Relaxed structures from a DFT study of Sn on S's site in Zn4SeS3 (P-43m)

They can include metastable forms and reference structures, such as a clean host or a free molecule. Learned potentials proposed many of the starting structures, and made any amorphous part.

A periodic cell (S17Se6SnZn24, charge +3, atomic moments summing to 0.6 μB), relaxed in r2SCAN:
48
Lattice="-5.4591 -5.4591 5.4591 -5.4591 5.4591 5.4591 -5.4591 0 -10.9182" pbc="T T T"
Se -5.508 0.037 -10.833
Zn -7.341 1.113 -6.617
Se -5.377 0.137 -5.624
S -8.064 -2.727 -5.497
Se -10.906 -0.118 -5.373
S -8.331 2.734 -5.398
Zn -9.123 -4.357 -4.364
Zn -6.696 -1.386 -4.145
Zn -9.591 1.366 -3.981
S -7.981 0.092 -2.857
S -2.709 -0.058 -2.752
S -10.912 2.73 -2.714
Sn -10.986 -2.393 -2.146
Zn -12.28 1.377 -1.48
Zn -9.465 4.043 -1.463
Zn -4.021 -1.459 -1.431
Zn -6.717 1.468 -1.406
Zn -8.739 -1.115 -1.161
Se -10.883 -0.259 -0.238
S -8.171 2.7 -0.068
S -7.998 -2.828 0.046
Se -5.441 -0.059 -0.048
Zn -9.442 -4.084 1.425
Zn -12.284 -1.516 1.395
Zn -9.378 1.377 1.384
Zn -4.147 1.372 1.399
Zn -6.851 4.021 1.375
Zn -6.74 -1.416 1.46
S -10.846 2.676 2.616
S -10.832 -2.737 2.67
S -2.852 -0.097 2.7
S -13.521 -0.048 2.709
S -8.143 -0.048 2.709
S -5.493 2.688 2.747
S -5.456 -2.804 2.765
Zn -6.878 -4.11 4.033
Zn -9.509 -1.406 4.011
Zn -12.166 1.362 4.011
Zn -4.099 -1.519 4.075
Zn -6.852 1.353 4.083
Zn -4.194 4.051 4.08
S -8.263 -2.824 5.415
Se -10.877 -0.061 5.448
S -8.171 2.688 5.461
Zn -7.318 -1.155 6.549
Zn -9.558 1.414 6.821
Zn -6.882 4.006 6.882
S -8.273 -0.009 8.24

A periodic cell (S17Se6SnZn24, charge +4), relaxed in HSE06 with forces of up to 0.20 eV/Å left:
48
Lattice="-5.4591 -5.4591 5.4591 -5.4591 5.4591 5.4591 -5.4591 0 -10.9182" pbc="T T T"
Zn -7.316 1.04 -6.619
Se -5.453 0.029 -5.563
S -8.139 -2.748 -5.516
S -8.282 2.725 -5.473
Zn -9.224 -4.397 -4.418
Zn -6.789 -1.43 -4.133
Zn -9.63 1.416 -4.065
Zn -4.07 1.351 -4.084
S -8.277 -0.124 -2.775
S -2.797 -0.038 -2.765
S -10.97 2.721 -2.762
Sn -10.016 -1.971 -1.996
Zn -4.08 -1.474 -1.46
Zn -12.304 1.369 -1.487
Zn -9.56 4.034 -1.503
Zn -6.697 1.667 -1.413
Zn -8.106 -0.378 -0.429
Se -10.819 -0.143 -0.178
S -8.265 -2.73 -0.144
Se -5.574 -0.061 -0.059
S -8.244 2.704 -0.072
Se -0.112 -0.019 0.014
Zn -12.324 -1.442 1.313
Zn -9.518 1.411 1.402
Zn -4.194 1.414 1.43
Zn -6.919 4.049 1.38
Zn -6.737 -1.429 1.639
S -10.881 -2.694 2.59
S -13.607 -0.053 2.687
S -2.889 -0.083 2.652
S -8.223 -0.029 2.704
S -10.933 2.685 2.656
S -5.571 2.706 2.722
S -5.481 -2.877 2.768
Zn -4.132 -1.512 4.042
Zn -9.59 -1.398 4.026
Zn -12.272 1.359 3.992
Zn -4.213 4.025 4.04
Zn -6.96 -4.126 4.05
Zn -6.894 1.382 4.084
S -8.334 -2.818 5.409
Se -10.972 -0.035 5.439
S -8.252 2.696 5.439
Se -5.478 -0.088 5.471
Zn -7.303 -1.16 6.526
Zn -9.556 1.353 6.817
Zn -6.937 4.002 6.844
S -8.268 -0.043 8.232

A periodic cell (S17Se6SnZn24, charge +3, net moment 1 μB), relaxed in HSE06:
48
Lattice="-5.4591 -5.4591 5.4591 -5.4591 5.4591 5.4591 -5.4591 0 -10.9182" pbc="T T T"
Zn -7.27 1.114 -6.657
S -8.086 -2.742 -5.592
Se -5.44 0.033 -5.598
S -8.272 2.731 -5.461
Se -10.936 -5.399 -5.384
Zn -9.224 -4.176 -4.218
Zn -6.798 -1.429 -4.168
Zn -4.075 1.33 -4.074
Zn -9.618 1.393 -4.078
S -5.486 -2.703 -2.755
S -8.303 -0.166 -2.818
S -10.934 2.74 -2.793
S -2.776 -0.03 -2.74
Sn -10.034 -2.343 -2.203
Zn -12.234 1.363 -1.503
Zn -6.821 1.554 -1.458
Zn -9.51 4.03 -1.509
Zn -4.083 -1.427 -1.407
Zn -8.407 -0.477 -0.497
S -8.285 -2.799 -0.178
Se -10.814 -0.051 -0.091
Se -5.624 -0.054 -0.051
S -8.24 2.711 -0.044
Zn -12.249 -1.463 1.294
Zn -1.433 -1.408 1.368
Zn -4.224 1.401 1.413
Zn -9.583 1.451 1.43
Zn -6.906 4.042 1.393
Zn -6.805 -1.407 1.596
S -10.9 -2.762 2.638
S -2.866 -0.054 2.649
S -5.512 -2.833 2.745
S -13.54 -0.105 2.667
S -8.257 -0.019 2.725
S -5.548 2.721 2.754
Zn -4.108 -1.503 4.02
Zn -9.603 -1.421 4.035
Zn -12.25 1.328 3.976
Zn -6.916 -4.129 4.078
Zn -6.905 1.379 4.079
Zn -4.183 4.066 4.075
S -8.325 -2.822 5.419
Se -5.487 -0.101 5.457
Se -10.949 -0.031 5.464
S -8.231 2.717 5.458
Zn -7.3 -1.165 6.555
Zn -9.551 1.385 6.836
S -8.255 -0.013 8.233

A periodic cell (S17Se6SnZn24, charge +2), relaxed in HSE06:
48
Lattice="-5.4591 -5.4591 5.4591 -5.4591 5.4591 5.4591 -5.4591 0 -10.9182" pbc="T T T"
Zn -6.917 -1.368 -9.447
Zn -9.619 -1.487 -6.754
Zn -7.41 1.326 -6.734
Se -5.413 0.27 -5.735
S -8.019 -2.665 -5.515
S -8.41 2.793 -5.348
Se -10.971 -5.227 -5.187
Se -11.013 -0.193 -5.212
Zn -6.669 -1.282 -4.202
Zn -9.08 -4.081 -4.103
Zn -9.625 1.37 -3.959
S -7.983 0.112 -2.862
S -2.738 -0.01 -2.726
S -10.942 2.77 -2.702
Sn -10.957 -2.664 -2.573
Zn -9.475 4.095 -1.464
Zn -4.055 -1.421 -1.415
Zn -8.877 -1.305 -1.364
Zn -12.268 1.365 -1.448
Zn -6.768 1.492 -1.401
Se -10.842 -0.261 -0.287
Se -5.486 -0.019 -0.032
S -8.199 2.743 -0.044
S -7.981 -2.793 0.054
Zn -12.248 -1.481 1.317
Zn -9.479 1.337 1.299
Zn -9.455 -4.049 1.377
Zn -4.225 1.4 1.445
Zn -6.879 4.042 1.418
Zn -6.801 -1.358 1.474
S -10.858 2.731 2.596
S -10.857 -2.727 2.663
S -13.455 -0.062 2.72
S -2.953 -0.078 2.749
S -8.194 0.014 2.73
S -5.527 -2.743 2.813
S -5.535 2.735 2.852
Zn -9.563 -1.367 4.01
Zn -12.157 1.39 4.023
Zn -6.924 -4.069 4.104
Zn -6.902 1.349 4.164
Zn -4.267 4.17 4.206
S -8.369 -2.791 5.436
Se -10.896 -0.027 5.494
S -8.198 2.747 5.507
Zn -7.445 -1.265 6.798
Zn -9.614 1.486 6.869
S -8.396 0.098 8.323

A periodic cell (S17Se6SnZn24, charge +1, net moment 1 μB), relaxed in HSE06 with forces of up to 0.10 eV/Å left:
48
Lattice="-5.4591 -5.4591 5.4591 -5.4591 5.4591 5.4591 -5.4591 0 -10.9182" pbc="T T T"
Zn -6.88 -1.392 -9.49
Zn -7.301 1.399 -6.851
Zn -9.578 -1.485 -6.788
Se -5.446 0.215 -5.705
S -8.02 -2.691 -5.544
Se -10.947 -5.39 -5.375
S -8.342 2.768 -5.387
Se -10.977 -0.207 -5.242
Zn -9.165 -4.158 -4.215
Zn -6.731 -1.301 -4.167
Zn -9.573 1.358 -3.994
S -8.043 0.07 -2.802
Sn -10.793 -2.742 -2.721
S -2.737 -0.021 -2.748
S -10.909 2.756 -2.735
Zn -9.479 4.093 -1.458
Zn -4.044 -1.408 -1.399
Zn -12.227 1.363 -1.449
Zn -6.802 1.466 -1.403
Zn -9.131 -1.276 -1.286
Se -10.835 -0.044 -0.056
Se -5.491 -0.027 -0.03
S -8.185 2.757 -0.03
S -8.037 -2.765 0.055
Zn -12.237 -1.46 1.329
Zn -9.474 -4.065 1.356
Zn -9.488 1.411 1.374
Zn -4.175 1.367 1.399
Zn -6.855 4.042 1.405
Zn -6.818 -1.372 1.463
S -10.87 -2.751 2.672
S -13.493 -0.063 2.701
S -2.897 -0.086 2.716
S -8.177 0.021 2.744
S -10.881 2.772 2.662
S -5.498 -2.749 2.778
S -5.51 2.682 2.79
Zn -9.562 -1.371 3.996
Zn -12.226 1.408 4.021
Zn -6.895 -4.089 4.063
Zn -4.196 4.082 4.107
Zn -6.862 1.324 4.164
S -8.343 -2.804 5.39
Se -10.903 -0.013 5.468
S -8.186 2.723 5.486
Zn -7.341 -1.391 6.835
Zn -9.574 1.444 6.863
S -8.318 0.059 8.28

A periodic cell (S17Se6SnZn24, net moment 2 μB), relaxed in HSE06:
48
Lattice="-5.4591 -5.4591 5.4591 -5.4591 5.4591 5.4591 -5.4591 0 -10.9182" pbc="T T T"
Zn -6.865 -1.384 -9.503
Zn -9.575 -1.459 -6.797
Zn -7.138 1.319 -6.801
S -8.075 -2.718 -5.519
Se -5.456 0.042 -5.523
Se -10.915 -5.418 -5.406
S -8.299 2.741 -5.41
Zn -9.234 -4.14 -4.126
Zn -6.795 -1.378 -4.085
Zn -9.569 1.37 -4.026
S -8.081 0.073 -2.771
Sn -10.911 -2.736 -2.735
S -2.729 -0.021 -2.734
S -10.916 2.743 -2.736
Zn -6.817 -4.074 -1.405
Zn -4.058 -1.402 -1.399
Zn -12.263 1.373 -1.443
Zn -6.811 1.458 -1.4
Zn -9.51 4.074 -1.424
Zn -9.222 -1.329 -1.34
Se -10.86 -0.035 -0.051
Se -5.475 -0.01 -0.016
S -8.189 2.74 -0.014
S -8.08 -2.76 0.061
Zn -12.26 -1.462 1.331
Zn -9.494 -4.082 1.374
Zn -6.83 -1.374 1.449
Zn -9.522 1.405 1.377
Zn -4.099 1.385 1.395
Zn -6.858 4.056 1.392
S -10.877 -2.741 2.685
S -13.521 -0.089 2.729
S -2.855 -0.088 2.721
S -8.187 0.03 2.724
S -10.905 2.731 2.719
S -5.471 2.728 2.732
S -5.497 -2.74 2.767
Zn -9.546 -1.371 4.002
Zn -6.88 -4.082 4.077
Zn -6.853 1.403 4.075
Zn -4.12 4.081 4.074
S -8.297 -2.759 5.385
Se -10.903 -0.01 5.466
Se -5.515 -0.036 5.503
S -8.184 2.741 5.465
Zn -7.156 -1.333 6.795
Zn -9.566 1.458 6.849
S -8.294 0.078 8.219

A periodic cell (S17Se6SnZn24, charge -1, net moment 1 μB), relaxed in HSE06:
48
Lattice="-5.4591 -5.4591 5.4591 -5.4591 5.4591 5.4591 -5.4591 0 -10.9182" pbc="T T T"
Zn -6.847 -1.357 -9.5
Zn -9.53 -1.415 -6.819
Zn -7.005 1.405 -6.706
S -8.054 -2.714 -5.563
Se -5.462 -0.035 -5.43
S -8.319 2.743 -5.359
Zn -9.338 -4.035 -4.18
Zn -6.845 -1.415 -4.032
Zn -9.573 1.349 -4.002
Sn -10.947 -2.73 -2.739
S -5.455 -2.736 -2.694
S -8.14 0.019 -2.706
S -2.717 -0.034 -2.729
S -10.916 2.746 -2.73
Zn -12.262 1.347 -1.462
Zn -6.859 -4.082 -1.393
Zn -4.06 -1.395 -1.384
Zn -6.833 1.43 -1.412
Zn -9.519 4.094 -1.424
Zn -9.327 -1.45 -1.269
Se -16.352 -0.011 -0.013
Se -10.869 0.004 0
Se -5.46 0.008 0.002
S -8.185 2.746 -0.022
S -8.055 -2.771 0.135
Zn -12.299 -1.418 1.345
Zn -9.506 -4.096 1.391
Zn -9.531 1.437 1.386
Zn -4.036 1.39 1.396
Zn -6.849 4.065 1.37
Zn -6.803 -1.363 1.475
S -10.912 -2.74 2.675
S -13.585 -0.034 2.708
S -2.776 -0.031 2.75
S -8.185 0.053 2.721
S -5.449 2.74 2.685
S -5.456 -2.738 2.772
Zn -9.563 -1.367 3.969
Zn -6.843 1.456 4.047
Zn -6.854 -4.091 4.071
S -8.31 -2.764 5.313
Se -5.494 0.03 5.422
Se -10.896 0.003 5.453
S -8.18 2.757 5.47
Zn -7.017 -1.422 6.689
Zn -9.53 1.439 6.864
S -8.225 0.026 8.149
Zn -9.519 -1.399 9.49

A periodic cell (S17Se6SnZn24, charge -2), relaxed in HSE06:
48
Lattice="-5.4591 -5.4591 5.4591 -5.4591 5.4591 5.4591 -5.4591 0 -10.9182" pbc="T T T"
Zn -6.849 -1.38 -9.52
Zn -9.554 -1.451 -6.792
Zn -6.911 1.294 -6.815
S -8.132 -2.759 -5.505
Se -5.47 -0.108 -5.377
S -8.242 2.7 -5.425
Zn -9.46 -4.162 -4.112
Zn -6.919 -1.448 -4.002
Zn -9.54 1.389 -4.035
Sn -10.917 -2.748 -2.735
S -5.489 -2.726 -2.652
S -2.728 -0.03 -2.734
S -8.125 0.084 -2.706
S -10.916 2.739 -2.736
Zn -6.927 -4.076 -1.393
Zn -4.074 -1.381 -1.383
Zn -12.292 1.39 -1.436
Zn -6.812 1.458 -1.412
Zn -9.525 4.077 -1.409
Zn -9.46 -1.341 -1.346
Se -5.465 0.018 0.01
S -8.175 2.742 0.005
S -8.124 -2.723 0.087
Se -10.898 0.079 0.054
Zn -12.28 -1.451 1.324
Zn -9.509 -4.094 1.358
Zn -3.989 1.382 1.384
Zn -9.547 1.475 1.432
Zn -6.841 4.077 1.377
Zn -6.845 -1.373 1.45
S -5.427 2.731 2.644
S -10.873 -2.732 2.68
S -13.565 -0.109 2.72
S -2.81 -0.11 2.73
S -8.189 0.061 2.725
S -5.502 -2.732 2.77
Zn -9.533 -1.374 4.002
Zn -6.83 1.474 4.019
Zn -6.866 -4.093 4.092
S -8.251 -2.723 5.363
Se -10.912 0.018 5.44
Se -5.477 0.08 5.395
S -8.199 2.742 5.446
Se -5.443 5.355 5.368
Zn -6.916 -1.341 6.797
Zn -9.564 1.458 6.863
S -8.248 0.085 8.155
Zn -9.456 -1.446 9.452

A periodic cell (S17Se6SnZn24, charge -1, net moment 1 μB), relaxed in HSE06 with forces of up to 0.11 eV/Å left:
48
Lattice="-5.4591 -5.4591 5.4591 -5.4591 5.4591 5.4591 -5.4591 0 -10.9182" pbc="T T T"
Zn -6.849 -1.382 -9.513
Zn -9.532 -1.437 -6.809
Zn -7.057 1.404 -6.784
S -8.058 -2.725 -5.557
Se -5.479 0.004 -5.482
S -8.295 2.743 -5.378
Zn -9.381 -4.095 -4.22
Zn -6.857 -1.392 -4.051
Zn -9.555 1.354 -4.01
Sn -10.844 -2.732 -2.732
S -5.469 -2.711 -2.696
S -8.137 0.037 -2.705
S -2.728 -0.036 -2.738
S -10.905 2.745 -2.739
Zn -12.254 1.361 -1.459
Zn -6.88 -4.069 -1.408
Zn -4.064 -1.393 -1.383
Zn -6.832 1.441 -1.414
Zn -9.513 4.096 -1.427
Zn -9.373 -1.386 -1.236
Se -5.471 0.003 -0.002
Se -10.878 0.055 0.043
S -8.185 2.752 -0.015
S -8.07 -2.758 0.123
Zn -9.507 -4.095 1.372
Zn -12.281 -1.421 1.351
Zn -4.051 1.376 1.381
Zn -9.522 1.467 1.42
Zn -6.845 4.06 1.38
Zn -6.817 -1.368 1.471
S -10.897 -2.745 2.679
S -2.796 -0.056 2.727
S -13.586 -0.045 2.697
S -8.18 0.05 2.735
S -5.456 2.709 2.688
S -5.465 -2.737 2.769
Zn -9.559 -1.365 3.981
Zn -4.059 4.028 4.015
Zn -6.861 -4.096 4.06
Zn -6.831 1.421 4.078
S -8.304 -2.771 5.326
Se -10.91 0.009 5.449
Se -5.455 5.397 5.401
Se -5.496 -0.025 5.477
S -8.189 2.74 5.464
Zn -7.065 -1.447 6.76
Zn -9.543 1.433 6.861
S -8.235 0.031 8.167

A periodic cell (S17Se6SnZn24, charge +2, net moment 2 μB), relaxed in HSE06:
48
Lattice="-5.4591 -5.4591 5.4591 -5.4591 5.4591 5.4591 -5.4591 0 -10.9182" pbc="T T T"
Zn -7.182 1.174 -6.575
S -8.102 -2.677 -5.5
Se -5.422 0.017 -5.458
S -8.306 2.773 -5.394
Se -10.983 -5.334 -5.324
Zn -9.102 -4.292 -4.293
Zn -6.768 -1.412 -4.043
Zn -9.603 1.408 -4.005
S -8.104 0.06 -2.797
Sn -11.059 -2.678 -2.696
S -2.728 -0.009 -2.711
S -10.933 2.773 -2.722
Zn -12.297 1.415 -1.472
Zn -4.062 -1.398 -1.393
Zn -6.806 1.455 -1.382
Zn -9.515 4.05 -1.401
Zn -9.023 -1.139 -1.131
Se -10.945 -0.122 -0.132
Se -5.468 0 0.001
S -8.204 2.723 -0.015
S -8.086 -2.782 0.065
Zn -9.495 -4.067 1.438
Zn -12.286 -1.478 1.401
Zn -1.454 -1.396 1.444
Zn -9.517 1.369 1.355
Zn -4.141 1.43 1.428
Zn -6.891 4.067 1.395
Zn -6.815 -1.363 1.466
S -10.889 -2.735 2.714
S -8.206 0.014 2.721
S -2.825 -0.017 2.742
S -10.879 2.696 2.709
S -5.491 -2.74 2.769
S -13.551 -0.049 2.766
S -5.503 2.771 2.761
Zn -9.56 -1.358 4.025
Zn -6.911 -4.035 4.057
Zn -4.129 -1.433 4.079
Zn -12.234 1.394 4.066
Zn -6.906 1.441 4.053
Zn -4.168 4.108 4.106
S -8.289 -2.741 5.429
Se -10.916 -0.011 5.485
Se -5.487 0.024 5.454
S -8.204 2.752 5.481
Zn -7.214 -1.133 6.622
Zn -9.58 1.46 6.846
S -8.302 0.062 8.245

A periodic cell (S17Se6SnZn24, charge +1, net moment 3 μB), relaxed in HSE06:
48
Lattice="-5.4591 -5.4591 5.4591 -5.4591 5.4591 5.4591 -5.4591 0 -10.9182" pbc="T T T"
Zn -7.095 1.173 -6.654
S -8.133 -2.713 -5.493
Se -5.423 -0.027 -5.448
S -8.24 2.744 -5.435
Zn -9.278 -4.286 -4.274
Zn -6.819 -1.421 -4.038
Zn -9.548 1.404 -4.026
S -8.125 0.046 -2.759
Sn -10.917 -2.727 -2.734
S -2.728 -0.015 -2.735
S -10.917 2.745 -2.733
Zn -6.822 -4.064 -1.402
Zn -4.053 -1.392 -1.393
Zn -12.287 1.404 -1.441
Zn -6.813 1.434 -1.389
Zn -9.502 4.042 -1.411
Zn -9.262 -1.185 -1.191
S -8.125 -2.75 0.037
Se -10.929 0.027 0.015
Se -5.462 -0.008 -0.007
S -8.181 2.727 -0.009
Zn -9.494 -4.066 1.406
Zn -12.274 -1.449 1.385
Zn -6.834 -1.374 1.432
Zn -9.503 1.424 1.409
Zn -4.093 1.394 1.393
Zn -6.862 4.066 1.384
S -10.89 -2.742 2.708
S -5.486 -2.741 2.742
S -13.581 -0.052 2.737
S -2.792 -0.052 2.713
S -8.188 0.013 2.727
S -10.9 2.726 2.743
S -5.472 2.727 2.707
Zn -6.88 -4.066 4.045
Zn -9.544 -1.375 4.019
Zn -6.872 1.426 4.042
Zn -4.096 4.038 4.031
Zn -4.101 -1.449 4.065
S -8.25 -2.75 5.412
Se -5.445 0.028 5.434
Se -5.493 5.433 5.44
Se -10.912 -0.007 5.457
S -8.195 2.727 5.459
Zn -7.113 -1.185 6.641
Zn -9.562 1.435 6.841
Zn -6.873 4.041 6.862
S -8.25 0.046 8.207

A periodic cell (S17Se6SnZn24, charge +4), relaxed in DD-RSH-CAM:
48
Lattice="-5.4591 -5.4591 5.4591 -5.4591 5.4591 5.4591 -5.4591 0 -10.9182" pbc="T T T"
Zn -7.298 1.069 -6.662
Se -5.458 0.044 -5.584
S -8.135 -2.741 -5.506
S -8.282 2.725 -5.478
Zn -9.253 -4.36 -4.382
Zn -6.786 -1.404 -4.142
Zn -9.624 1.411 -4.071
S -8.264 -0.113 -2.766
S -2.808 -0.041 -2.775
S -10.971 2.725 -2.774
Sn -10.003 -1.956 -1.994
Zn -12.307 1.382 -1.488
Zn -9.562 4.03 -1.5
Zn -4.072 -1.475 -1.445
Zn -6.689 1.664 -1.446
Zn -8.144 -0.313 -0.365
S -8.255 -2.714 -0.155
Se -10.833 -0.134 -0.182
Se -5.575 -0.059 -0.067
S -8.245 2.68 -0.078
Se -0.111 -0.015 0.031
Zn -12.331 -1.432 1.306
Zn -9.522 -4.106 1.352
Zn -9.546 1.428 1.426
Zn -4.203 1.407 1.417
Zn -6.925 4.029 1.381
Zn -6.717 -1.457 1.634
S -10.87 -2.686 2.578
S -2.896 -0.087 2.646
S -13.608 -0.049 2.693
S -8.215 -0.038 2.678
S -10.944 2.705 2.663
S -5.571 2.698 2.727
S -5.472 -2.895 2.776
Zn -6.965 -4.144 4.05
Zn -4.126 -1.513 4.045
Zn -9.583 -1.389 4.022
Zn -12.268 1.355 4.001
Zn -4.217 4.029 4.045
Zn -6.893 1.363 4.081
S -8.336 -2.823 5.397
Se -10.977 -0.046 5.446
S -8.256 2.669 5.444
Se -5.483 -0.1 5.476
Zn -7.275 -1.205 6.554
Zn -9.547 1.323 6.828
Zn -6.948 3.994 6.84
S -8.248 -0.059 8.24

A periodic cell (S17Se6SnZn24, charge +3, net moment 1 μB), relaxed in DD-RSH-CAM with forces of up to 0.14 eV/Å left:
48
Lattice="-5.4591 -5.4591 5.4591 -5.4591 5.4591 5.4591 -5.4591 0 -10.9182" pbc="T T T"
Zn -7.255 1.143 -6.695
S -8.077 -2.734 -5.59
Se -5.44 0.048 -5.613
S -8.275 2.733 -5.463
Se -10.936 -5.391 -5.368
Zn -9.221 -4.167 -4.213
Zn -6.799 -1.408 -4.17
Zn -4.064 1.327 -4.084
Zn -9.617 1.391 -4.08
S -8.316 -0.168 -2.803
S -10.934 2.742 -2.795
S -5.497 -2.689 -2.75
S -2.777 -0.037 -2.742
Sn -10.036 -2.32 -2.183
Zn -12.233 1.363 -1.503
Zn -6.815 1.563 -1.496
Zn -9.51 4.028 -1.507
Zn -4.087 -1.424 -1.396
Zn -8.388 -0.445 -0.468
S -8.293 -2.782 -0.182
Se -10.81 -0.06 -0.108
Se -5.647 -0.056 -0.056
S -8.242 2.69 -0.051
Zn -12.252 -1.457 1.283
Zn -1.436 -1.409 1.369
Zn -4.241 1.397 1.405
Zn -9.603 1.457 1.438
Zn -6.912 4.028 1.388
Zn -6.798 -1.439 1.602
S -10.884 -2.75 2.618
S -2.876 -0.052 2.636
S -13.536 -0.105 2.672
S -8.255 -0.023 2.709
S -5.501 -2.852 2.757
S -5.552 2.72 2.76
Zn -4.103 -1.502 4.02
Zn -9.599 -1.417 4.034
Zn -12.254 1.333 3.983
Zn -6.919 -4.139 4.083
Zn -6.903 1.365 4.081
Zn -4.192 4.07 4.083
S -8.331 -2.831 5.417
Se -5.486 -0.115 5.465
Se -10.952 -0.033 5.468
S -8.229 2.711 5.459
Zn -7.281 -1.199 6.581
Zn -9.541 1.373 6.841
S -8.251 -0.023 8.244

A periodic cell (S17Se6SnZn24, charge +2), relaxed in DD-RSH-CAM:
48
Lattice="-5.4591 -5.4591 5.4591 -5.4591 5.4591 5.4591 -5.4591 0 -10.9182" pbc="T T T"
Zn -6.932 -1.354 -9.421
Zn -7.477 1.36 -6.763
Zn -9.641 -1.515 -6.718
Se -5.401 0.343 -5.814
S -7.988 -2.658 -5.515
S -8.45 2.803 -5.339
Se -11.041 -0.215 -5.179
Se -10.98 -5.19 -5.135
Zn -6.624 -1.247 -4.245
Zn -9.051 -4.049 -4.075
Zn -9.648 1.364 -3.952
S -7.96 0.127 -2.902
S -2.739 -0.013 -2.729
S -10.946 2.781 -2.693
Sn -10.94 -2.671 -2.506
Zn -12.261 1.354 -1.456
Zn -9.457 4.118 -1.497
Zn -4.047 -1.44 -1.423
Zn -8.794 -1.311 -1.39
Zn -6.768 1.509 -1.419
Se -10.822 -0.31 -0.344
S -8.208 2.748 -0.063
Se -5.501 -0.03 -0.048
S -7.944 -2.804 0.051
Zn -12.235 -1.514 1.288
Zn -9.487 1.308 1.263
Zn -9.438 -4.048 1.36
Zn -4.254 1.395 1.447
Zn -6.888 4.026 1.421
Zn -6.802 -1.359 1.489
S -10.837 -2.728 2.648
S -10.842 2.732 2.563
S -13.406 -0.068 2.695
S -8.195 0.022 2.731
S -5.544 -2.752 2.83
S -3.005 -0.094 2.764
S -5.548 2.734 2.872
Zn -9.552 -1.369 4.006
Zn -12.125 1.387 4.011
Zn -6.939 -4.075 4.123
Zn -6.894 1.33 4.192
Zn -4.314 4.197 4.236
S -8.392 -2.801 5.448
Se -10.885 -0.035 5.506
S -8.197 2.75 5.521
Zn -7.48 -1.292 6.843
Zn -9.614 1.495 6.887
S -8.419 0.099 8.352

A periodic cell (S17Se6SnZn24, charge +1, net moment 1 μB), relaxed in DD-RSH-CAM:
48
Lattice="-5.4591 -5.4591 5.4591 -5.4591 5.4591 5.4591 -5.4591 0 -10.9182" pbc="T T T"
Zn -6.884 -1.385 -9.477
Zn -7.327 1.411 -6.876
Zn -9.584 -1.497 -6.774
Se -5.44 0.249 -5.743
S -8.004 -2.69 -5.543
Se -10.958 -5.369 -5.355
S -8.358 2.771 -5.392
Se -10.981 -0.231 -5.212
Zn -9.142 -4.17 -4.217
Zn -6.715 -1.277 -4.189
Zn -9.576 1.356 -3.991
S -5.429 -2.676 -2.809
S -2.74 -0.029 -2.754
S -8.027 0.083 -2.809
Sn -10.785 -2.745 -2.717
S -10.909 2.757 -2.736
Zn -12.22 1.358 -1.454
Zn -9.478 4.1 -1.469
Zn -4.039 -1.42 -1.401
Zn -6.801 1.485 -1.405
Zn -9.105 -1.265 -1.29
Se -10.823 -0.049 -0.062
Se -5.506 -0.04 -0.044
S -8.197 2.763 -0.032
S -8.03 -2.766 0.055
Zn -12.23 -1.477 1.313
Zn -9.47 -4.067 1.351
Zn -9.491 1.412 1.379
Zn -4.189 1.36 1.39
Zn -6.853 4.031 1.409
Zn -6.82 -1.375 1.472
S -10.861 -2.75 2.664
S -13.469 -0.072 2.697
S -2.923 -0.093 2.715
S -8.175 0.025 2.749
S -5.503 -2.752 2.787
S -5.508 2.673 2.801
Zn -9.558 -1.372 3.993
Zn -12.22 1.413 4.017
Zn -6.907 -4.09 4.062
Zn -4.216 4.096 4.117
Zn -6.848 1.308 4.182
S -8.352 -2.809 5.392
Se -10.9 -0.017 5.473
S -8.175 2.722 5.491
Zn -7.362 -1.409 6.864
Zn -9.575 1.454 6.865
S -8.331 0.066 8.291

A periodic cell (S17Se6SnZn24, net moment 2 μB), relaxed in DD-RSH-CAM with forces of up to 0.15 eV/Å left:
48
Lattice="-5.4591 -5.4591 5.4591 -5.4591 5.4591 5.4591 -5.4591 0 -10.9182" pbc="T T T"
Zn -6.864 -1.383 -9.505
Zn -9.58 -1.464 -6.792
Zn -7.158 1.31 -6.794
S -8.065 -2.713 -5.525
Se -5.459 0.048 -5.53
Se -10.913 -5.411 -5.399
S -8.31 2.745 -5.404
Zn -9.214 -4.149 -4.134
Zn -6.791 -1.375 -4.086
Zn -9.575 1.367 -4.024
S -8.072 0.082 -2.775
Sn -10.911 -2.735 -2.736
S -2.728 -0.024 -2.734
S -10.915 2.748 -2.736
Zn -6.818 -4.075 -1.404
Zn -4.059 -1.403 -1.398
Zn -12.257 1.37 -1.446
Zn -6.808 1.463 -1.396
Zn -9.51 4.075 -1.422
Zn -9.201 -1.321 -1.333
Se -10.856 -0.04 -0.055
Se -5.476 -0.01 -0.017
S -8.192 2.741 -0.011
S -8.073 -2.764 0.071
Zn -12.254 -1.466 1.327
Zn -9.495 -4.087 1.373
Zn -9.526 1.405 1.376
Zn -4.099 1.384 1.394
Zn -6.857 4.056 1.391
Zn -6.828 -1.369 1.453
S -10.874 -2.743 2.683
S -13.512 -0.1 2.733
S -2.864 -0.098 2.717
S -8.187 0.036 2.724
S -10.906 2.73 2.72
S -5.47 2.728 2.732
S -5.5 -2.742 2.768
Zn -9.549 -1.366 3.998
Zn -6.88 -4.087 4.077
Zn -6.85 1.402 4.077
Zn -4.124 4.084 4.075
S -8.304 -2.764 5.376
Se -10.902 -0.01 5.467
Se -5.52 -0.041 5.508
S -8.182 2.742 5.462
Zn -7.177 -1.325 6.787
Zn -9.569 1.464 6.845
S -8.302 0.087 8.224
